formula	space group	system	method	remark	formation energy [eV/atom]	experiment
ordered HfSnS1.5Te2Se0.5	Pm	-	PBE+D3(BJ)	-	-0.7	-
Hf2Zr2S3Se5	P3m1	-	PBE+D3(BJ)	-	-1.5	-
ThPd2H2	P6/mmm	-	DFT (PBEsol)	-	-0.6	-
ordered Sn0.5Ge0.5SSe	P2/m	isolated sheet, 1L nanosheet	PBE+D3(BJ)	-	-0.2	-
SnCN2H5I3	Amm2	-	PBEsol+D3	-	-0.7	-
Janus PtSSe	P3m1	-	DFT (PBEsol)	doubtful: it includes the strain energy of another functional's geometry	-0.4	-
BiNbTe3Se	Pmn21	-	PBE+D3(BJ)	-	-0.2	-
Sn2Si3CGe4	Cm	-	PW91	doubtful: it includes the strain energy of another functional's geometry	0.3	-
ordered CoCuIn1.5Al1.5	Pm	-	DFT (LDA)	doubtful: it includes the strain energy of another functional's geometry	-0.2	-
Ti3Co3Ge2Si	P-62m	-	MACE-MPA-0 (machine-learned potential)	-	-0.7	-
Rb3AgCr2O8	P-3m1	-	vdW-DF-cx	-	-2.0	-
PbBr2	R-3m	isolated sheet, 1L nanosheet	rVV10	-	-1.1	-
ordered GaTe0.5Se0.5	Cm	isolated sheet, 1L nanosheet	PET-OMat-S+D3(BJ) (machine-learned potential)	-	-0.4	-
CsTl3Pb4Br12	Pm	-	revPBE	doubtful: it includes the strain energy of another functional's geometry	-1.0	-
ordered La6Al0.5Ga0.5As	I4/mmm	-	DFT (LDA)	doubtful: it includes the strain energy of another functional's geometry	-0.4	-
In3P2As	Cm	-	DFT (LDA)	doubtful: it includes the strain energy of another functional's geometry	-0.2	-
PdAu2	Cmcm	-	PET-OMat-S (machine-learned potential)	-	-0.1	-
MgBe2PN	C2/m	-	DFT (PBEsol)	-	-0.6	-
ordered Mg0.5Cd0.25Hg0.25I2	Pm	-	PBE+D3(BJ)	-	-1.0	-
W4As4IBr3	Pm	-	PET-OMAD-S (machine-learned potential)	doubtful: it includes the strain energy of another functional's geometry	0.1	-
rock-salt TiN	Fm-3m	-	DFT (PBE)	doubtful: it includes the strain energy of another functional's geometry	-1.7	formation enthalpy -336.4 kJ/mol (cubic, 298 K)
ThHfPd6	P63/mmc	-	MACE-MPA-0 (machine-learned potential)	-	-0.9	-
ordered In0.6Ga0.4P	I-4m2	-	DFT (PBE)	-	-0.3	-
Ge4STeSe2	Pm	-	DFT (LDA)	doubtful: it includes the strain energy of another functional's geometry	-0.1	-
TiWSi4	F222	-	DFT (LDA)	-	-0.5	-
B2 MgSc	Pm-3m	-	DFT (PBEsol)	-	0.0	-
akimotoite (MgSiO3)	-	-	DFT (LDA)	-	-3.1	formation enthalpy -1509 kJ/mol, or -3.128 eV/atom (akimotoite, 298 K)
ZnTiAs2S8	C2	isolated sheet, 1L nanosheet	rev-vdW-DF2	-	-0.4	-
HfSn2GeO8	Imm2	-	SevenNet-l3i5 (machine-learned potential)	-	-2.1	-
Mo3ReS5Te2Se	Pm	-	DFT (r2SCAN)	doubtful: it includes the strain energy of another functional's geometry	-0.6	-
rock salt LaP	Fm-3m	-	MACE-MPA-0 (machine-learned potential)	-	-1.6	formation enthalpy -72.2 kcal/mol (NaCl type)
Al3GaTe4	I-42m	-	PET-MAD-S 1.6 (machine-learned potential)	-	-0.1	-